DFT results

Compound & Space group & System & experiment & Theory & Remark & Result \\
\hline
HfSi$_8$Ti$_3$W$_3$Zr & Pmm2, orthorhombic & - & - & DFT-PBE & - & mean distance from Hf to its 12 nearest neighbours 2.906 Å \\
gamma-TiCu & P4/nmm & - & a = 3.107, c = 5.919 Å (γ, B11); TiCu (amorphous): density = 6.25 g/cm³ & DFT-PBE & - & lattice constant a 3.121 Å; lattice constant c 5.935 Å; density 6.402 g/cm³; mean distance to the nearest neighbour 2.606 Å; mean distance from Ti to its 14 nearest neighbours 2.868 Å \\
K2BaSi4 & Ima2 & - & - & DFT-PBE & - & lattice constant a 10.04 Å; lattice constant b 19.20 Å; lattice constant c 8.971 Å \\
BiS$_3$Sb & R3m, rhombohedral & two-dimensional crystal, 3-layer stack & - & PET-OMAD-S+D3(BJ) (machine-learned potential) & - & cleavage energy 0.57 J/m² \\
ordered SnS$_{1.5}$Te$_{0.5}$ & P3m1, trigonal & neutral tellurium on the tin site (next to 3 S and 3 Te), relative to the pure elements, supercell of 24 atoms & - & PET-OMAD-S (machine-learned potential) & doubtful: it includes the strain energy of another functional's geometry & defect formation energy 0.92 eV \\
C$_2$SiTi(11-20) surface & P3m1, trigonal & 4.9 Å thick film & - & DFT-PBE & - & mean distance to the nearest neighbour 1.874 Å; distance between the film's outermost nuclei 3.467 Å; shortest distance between two atoms 1.797 Å \\
Al$_6$As$_2$P$_3$Sb & C2, monoclinic & - & - & DFT-PBE & doubtful & mean electronic relative permittivity 9.348 \\
HfSSe & - & two-dimensional crystal & - & optB88-vdW & doubtful: it includes the strain energy of another functional's geometry & energy of formation -1.55 eV per atom \\
Sb$_2$Te$_3$ & Pnma, orthorhombic & two-dimensional crystal, 3-layer stack & - & PBE+D3(BJ) & - & electron affinity 4.19 eV \\
CoCu4 & C2/m & - & - & DFT-PBEsol & - & density of states within about 0.2 eV of the Fermi level 0.729 states/eV per atom; spin polarisation near the Fermi level -52.50 %; largest spin moment on one atom 1.373 μB \\
GeMn(001) surface & P2$_1$3, cubic & 4.8 Å thick film & - & DFT-PBE & - & work function 4.51 eV \\
hcp Pd(10-10) surface & P6$_3$/mmc, hexagonal & 14.4 Å thick film & Pd (fcc, Fm-3m): mean surface energy = 2.1 J/m² & EAM (force field) & - & surface energy 1.60 J/m² \\
AlN$_5$Sc$_2$Y$_2$ & Cm, monoclinic & lead atom occupying a scandium lattice site (site 1 of 2), 16.7% Pb doping & - & DFT-PBE & - & net spin moment of the cell 1 μB; largest spin moment on one atom 0.187 μB \\
BNi$_2$(101) surface & I4/mcm, tetragonal & 6.5 Å thick film & - & PET-OMat-S (machine-learned potential) & - & surface energy 2.28 J/m² \\
MoS$_4$Ta & Pm, monoclinic & - & - & PBE+D3(BJ) & - & mean spacing of the layers 5.868 Å \\
AlAsGa$_2$Sb$_2$ & Imm2, orthorhombic & - & - & PET-MAD-S 1.6+D3(BJ) (machine-learned potential) & - & energy of formation -0.29 eV per atom \\
CoLiSc$_2$ & Fm-3m, cubic & neutral scandium vacancy, periodic cell with 32 atoms & - & DFT-r2SCAN & - & mean outward shift of the defect site's first shell of neighbours -0.431 Å; largest shift of a host atom 0.977 Å \\
AlAs$_2$Ga$_2$Sb(11-20) surface & P3m1, trigonal & 8.3 Å thick film & - & SevenNet-0 (machine-learned potential) & - & surface energy 0.45 J/m² \\
AuPd$_2$ & Cmcm, orthorhombic & - & - & DFT-PBEsol & - & density of states within about 0.2 eV of the Fermi level 1.250 states/eV per atom \\
Mg6SeSTe4 & C2/m, #12 & neutral interstitial sulfur, 36-atom supercell, elemental reference states & - & DFT-PBE & doubtful: it includes the strain energy of another functional's geometry & defect formation energy 0.76 eV \\
HfN$_3$Ti$_2$ & I4/mmm, tetragonal & - & - & PET-OMAD-S (machine-learned potential) & - & shear modulus (Hill average) 153.8 GPa; Young's modulus (Hill average) 382.6 GPa; elastic constant C11 462.0 GPa; elastic constant C12 204.8 GPa; elastic constant C13 96.75 GPa; elastic constant C33 520.1 GPa \\
Bi$_2$STe$_2$ & - & two-dimensional crystal & - & PBE+D3(BJ) & - & mean electron mass 0.11 electron masses \\
NbS$_6$W$_2$ & Cm, monoclinic & - & - & DFT-PBE & - & density of states within about 0.2 eV of the Fermi level 0.342 states/eV per atom \\
K3S2O & P3 & - & - & SevenNet-l3i5 (machine-learned potential) & doubtful: the cell and its end members may not have kept one structure & energy of mixing from KS and KO in the P-62m structure -37.51 meV/atom \\
Sn3Ge3P7N & P-6 & - & - & revPBE & doubtful: it includes the strain energy of another functional's geometry & energy of mixing from Sn3Ge3N8 and Sn3Ge3P8 in the P-6 structure -30.28 meV/atom \\
Ga$_2$InN$_3$(010) surface & Cm, monoclinic & 5.0 Å thick film & - & PBE+D3(BJ) & - & electron affinity 4.30 eV \\
AlGa$_{10}$P$_{12}$Sb & P1, triclinic & - & - & revPBE & doubtful & mean electron mass 0.55 electron masses \\
CoNi$_3$Si$_8$ & Pm-3m, cubic & neutral cobalt self-interstitial, periodic cell with 24 atoms & - & PW91 & - & density of states within about 0.4 eV of the Fermi level 0.221 states/eV per atom \\
PtS(101) surface & P4$_2$/mmc, tetragonal & 12.1 Å thick film & - & DFT-r2SCAN & - & electron affinity 4.91 eV \\
BiSbTe$_3$ & - & tin atom occupying a bismuth lattice site in a sheet, 1/4 substitution & - & SevenNet-l3i5 (machine-learned potential) & - & substitution energy 0.08 eV \\
S$_3$SeVW & P3m1, trigonal & neutral vanadium vacancy, relative to the pure elements, supercell of 24 atoms & - & SevenNet-l3i5 (machine-learned potential) & doubtful: it includes the strain energy of another functional's geometry & defect formation energy 4.66 eV \\
CTa & I4/mmm, tetragonal & neutral carbon vacancy, biaxially strained by -1.6% in the (001) plane, cell of 32 atoms & - & DFT-PBEsol & - & density of states within about 0.4 eV of the Fermi level 0.317 states/eV per atom \\